Calculated properties

compound, symmetry, system, theory, remark, result
Ca₆Bi₃IBr₂, "C2/m, monoclinic", -, r2SCAN, -, lowest optical-branch frequency at the BZ center (negative for an imaginary mode) 14.69 cm⁻¹
Sr₄YSc₇O₁₆, "Pm, monoclinic", -, SevenNet-l3i5 (machine-learned potential), -, excess enthalpy over a mechanical mixture of Pnma SrY₂O₄ and Pnma SrSc₂O₄ 9.923 meV atom⁻¹
K₂PdO₃, "C2/m, monoclinic", -, PBEsol, doubtful, direction-averaged hole mass mh (harmonic mean) 1.775 m_0
Sc₂GaN₃, "I4/mmm, tetragonal", +2% equibiaxial strain in (001), MACE-MPA-0+D3(BJ) (machine-learned potential), -, atomic volume 11.0 Å³/atom